Crystal; Symmetry; System; Theory; Remark; Result
Fe14ZnGe; Cmmm; neutral Fe vacancy (site 1 of 6), 32-atom cell; r2SCAN meta-GGA; -; "average outward movement of the atoms coordinating the defect site -0.113 Å; maximum host-atom displacement 0.141 Å"
YCo2Ga2; P4/nmm; -; HSE06 hybrid DFT; -; theoretical E_gap 0.00 eV
K₂FeC₄O₄; No. 70; -; HSE06 hybrid DFT; -; "theoretical widest band gap in the vicinity of the Fermi level 4.670 eV; theoretical highest occupied to lowest unoccupied eigenvalue gap 4.670 eV"
Sc₅Ir₃; No. 2; Hf substitutional on Sc (Hf_{Sc}) (site 2 of 3), substitution level 1/20; DFT (PBEsol); -; density of states within about 0.4 eV of the Fermi energy 0.778 states/eV per atom
(001)-oriented Fe₂GeO₅ surface; No. 63; 9.4 Å slab; SevenNet-l3i5 (machine-learned potential); -; specific surface energy 0.99 J/m^2
Zr₂Br₅Cl; No. 38; Nb substitutional on Zr (Nb_{Zr}), substitution level 1/8; rVV10; -; substitution energy E_sub 2.27 eV
InSbTe₃; No. 10; two-dimensional crystal, 2-layer; DFT-LDA; doubtful: the k-mesh, or the interpolation on it, may be too coarse; density of states within about 0.2 eV of the Fermi energy 0.398 states/eV per atom
La₆Rh₂CoAu; No. 146; -; DFT (PBEsol); -; density of states within about 0.4 eV of the Fermi energy 0.855 states/eV per atom
(112̄0)-oriented 2H-barium nickelate surface; No. 194; 5.6 Å slab; r2SCAN meta-GGA; -; conduction band minimum below the vacuum level 3.24 eV
Rb₃PtH₅; No. 127; Au substitutional on Pt (Au_{Pt}), substitution level 1/4; HSE06 hybrid DFT; -; "a-axis length 7.965 Å; c 5.937 Å; avg. dopant–NN distance (4 neighbors) 1.625 Å; ΔV_atom/V_atom 3.277 %"
SnSSe; -; Sb substituting for S in a sheet, 1 in 12; DFT (PBEsol); -; theoretical highest occupied to lowest unoccupied eigenvalue gap 0.089 eV
ScAuSi; No. 187; -; DFT (PBEsol); -; density of states within about 0.2 eV of the Fermi energy 0.376 states/eV per atom
palladium monotelluride; No. 166; neutral interstitial H (Hᵢ), 28-atom simulation cell; optB86b-vdW; -; density of states within about 0.4 eV of the Fermi energy 0.510 states/eV per atom
Cd₃Zn₂S₂Te₃; No. 44; -; HSE06 hybrid DFT; -; volume per atom 28.5 Å³ per atom
WTi2IrO8; Cmm2; F substituting for O (site 2 of 4), 12.5% F; r2SCAN meta-GGA; -; "a-axis length 6.820 Å; unit cell dimension b 6.667 Å; c 5.787 Å; avg. dopant–NN distance (3 neighbors) 2.173 Å; ΔV_atom/V_atom 2.094 %"
dicobalt boride; No. 140; Ge substitutional on Co (Ge_{Co}), substitution level 1/16; MACE-MPA-0 (machine-learned potential); -; substitution energy E_sub 1.14 eV
PdAg₄Sn; -; (100)-oriented film, thickness ≈ 9 Å, indices referred to the ordered cell, Au substituted for the outermost Ag; HSE06 hybrid DFT; -; electron work function 4.86 eV
LaRhPtAl₂; No. 129; -; r2SCAN+rVV10; doubtful: it includes the strain energy of another functional's geometry; formation energy -1.11 eV atom⁻¹
Y2RuAgC; P4/mmm; Zr substituting for Y, 1 in 12; HSE06 hybrid DFT; -; substitution energy E_sub 0.28 eV
Mg2Cd2Se3Te; Cm; neutral Se vacancy (next to 1 Cd and 3 Mg), 32-atom cell; r2SCAN meta-GGA; -; "theoretical widest band gap in the vicinity of the Fermi level 2.045 eV; theoretical highest occupied to lowest unoccupied eigenvalue gap 2.045 eV"
(100)-oriented LaIrAl₃ surface; No. 107; 6.4 Å slab; r2SCAN meta-GGA; -; theoretical E_gap 0.00 eV
Ba₃Pd₇In₂; No. 12; Zn substitutional on In (Zn_{In}), substitution level 1/6; r2SCAN meta-GGA; -; density of states within about 0.4 eV of the Fermi energy 0.400 states/eV per atom
CoNiCu3Al5; P4mm; (110) surface, 4.1 Å film; HSE06 hybrid DFT; -; "density of states within about 0.2 eV of the Fermi energy 0.280 states/eV per atom; maximum site-projected spin moment 1.845 μ_B"
Ba2Ca2As2O; I4/mmm; Ge substituting for As, 1 in 10; TASK; -; "net μ_spin per cell 1 μ_B; maximum site-projected spin moment 0.301 μ_B"
Sc₅Pb₃; No. 193; Bi substitutional on Pb (Bi_{Pb}), substitution level 1/12; r2SCAN meta-GGA; -; "a-axis length 8.529 Å; c 6.181 Å; avg. dopant–NN distance (11 neighbors) 3.211 Å; ΔV_atom/V_atom 0.024 %"
CsRbBr₂F₂; No. 107; Ba substitutional on Rb (Ba_{Rb}), substitution level 1/5; HSE06 hybrid DFT; -; substitution energy E_sub -3.10 eV
(010)-oriented FePt₃Ni₄ surface; No. 71; 9.4 Å slab; r2SCAN meta-GGA; -; theoretical E_gap 0.00 eV
CuIn₄AlO₈; No. 216; -; GAM; -; "density of states within about 0.4 eV of the Fermi energy 0.439 states/eV per atom; spin polarisation of the electronic states near the Fermi level -25.12 %; maximum site-projected spin moment 0.158 μ_B"
(100)-oriented Zr₂N₂O surface; No. 139; 6.0 Å slab; r2SCAN meta-GGA; -; conduction band minimum below the vacuum level 2.10 eV
Hf₃NbAl₂C₂; No. 156; Ge substitutional on Al (Ge_{Al}) (next to 6 Al, 3 Hf and 3 Nb), substitution level 1/8; r2SCAN meta-GGA; -; density of states within about 0.4 eV of the Fermi energy 0.299 states/eV per atom
(001)-oriented Zr₃Zn₄In₂ surface; No. 12; 14.7 Å slab; HSE06 hybrid DFT; -; theoretical E_gap 0.00 eV
VCrPd₆; No. 123; -; DFT (PBEsol); -; "a-axis length 3.843 Å; c 7.662 Å"